Simulation summary

The (010) surface of CaRuO4 (P-1) was studied in DFT-r2SCAN, where its surface energy equals 0.7 J/m2. Within DFT-r2SCAN, the (10-12) surface of ScNi2Ge (P63/mmc) (no spin) is found to have a surface energy of 1.7 J/m2. The (010) surface of BaAg2SiS4 (I222) was studied in DFT-r2SCAN, where its surface energy equals 0.3 J/m2. The (120) surface of CuMg2GaS4 (Pmn21) was studied in DFT-r2SCAN, where its surface energy equals 0.6 J/m2. The (001) surface of PbLu2Te4 (P2/m) was studied in r2SCAN+rVV10, where its surface energy equals 0.3 J/m2. The (011) face of RhY3 (Pnma) was studied in DFT-r2SCAN, where its surface energy equals 1.1 J/m2. Within DFT-PBEsol, the (11-26) surface of LiNbO3-type ZnSnO3 (R3c) (remark: may be polar) is found to have a surface energy of 1.5 J/m2. Within DFT-r2SCAN, the (001) face of CuPtBa6 (Amm2) is found to have a surface energy of 0.3 J/m2. The (012) face of CuBa2GeSi2 (Fmmm) was studied in DFT-r2SCAN, where its surface energy equals 0.7 J/m2. Within DFT-r2SCAN, the (111) face of Mo7Ti (Im-3m) is found to have a surface energy of 3.2 J/m2. Within r2SCAN+rVV10, the (116) surface of Bi2O2Te (I4/mmm) is found to have a surface energy of 0.6 J/m2. The (0001) face of ZnBa3O4 (R-3c) was studied in DFT-r2SCAN, where its surface energy equals 0.5 J/m2. The (10-13) face of SnZnY (P6_3/mmc) was studied in r2SCAN+rVV10, where its surface energy equals 1.3 J/m2. Within DFT-r2SCAN, the (60-1) face of Gd3SbO3 (C2/m) (remark: perhaps lowered by a distortion) is found to have a surface energy of 1.0 J/m2. The (100) face of wurtzite-derived Mg2PN3 was studied in r2SCAN+rVV10, where its surface energy equals 1.7 J/m2. Within DFT-r2SCAN, the (01-12) face of Al2ZnAu2 (P-3m1) is found to have a surface energy of 1.1 J/m2.